Simulation summary

Q: What does DFT (r2SCAN) give for YRuO4 (space group P21/c)?
A: The electron density-of-states effective mass is 1.6 m₀, the effective density of states in the conduction band at 300 K is 5.1e+19 cm⁻³, the splitting between the lowest CB and the next like-spin CB is 0.00 eV, the hole effective mass m_h* is 5.4 m₀, the hole density-of-states effective mass is 6.4 m₀ and the valence-band effective DOS at 300 K is 4.1e+20 cm⁻³.

Q: What does DFT (r2SCAN) give for LaPdGa2 (space group Cmmm)?
A: The calculated electronic band gap is 0.00 eV.

Q: What does DFT (r2SCAN) give for rhombohedral Cu₉MgSb₂ (space group R3̄m, No. 166)?
A: The reflectance at 450 nm is 66 %, the reflectance at 550 nm is 69 %, the reflectance at 633 nm is 73 % and the reflectance at 650 nm is 74 %.

Q: What does DFT (r2SCAN) give for orthorhombic AuPdLaCa (space group Amm2, No. 38)?
A: The Au 5d PDOS per atom integrated over occupied states is 9.7 and the centroid of the occupied Au 5d PDOS (E_F = 0) is -5.02 eV.

Q: What does DFT (r2SCAN) give for cubic Rh₂Ce (space group Fd3̄m, No. 227)?
A: The bulk elastic modulus is 146 GPa.
Experimentally, it has a bulk modulus of 70 GPa (approximate value).

Task: estimate the DFT (r2SCAN) result for Lu2O2(O2) (space group C2/m).
Answer: conduction-band effective mass 3.60 m₀

Q: What does DFT (r2SCAN) give for orthorhombic BaGe₆N₈ (space group Imm2, No. 44)?
A: The C11 is 223 GPa, the C12 is 81.4 GPa, the C13 is 60.7 GPa, the C22 is 250 GPa, the C23 is 65.5 GPa and the C33 is 293 GPa.

Q: What does r2SCAN+U+rVV10 give for trigonal MnBiCsCl₆ (space group P312, No. 149)?
A: The energy above the convex hull is 38 meV/atom, the density ρ is 3.29 g/cm³ and the DFT+SOC formation energy is -1.529 eV atom⁻¹.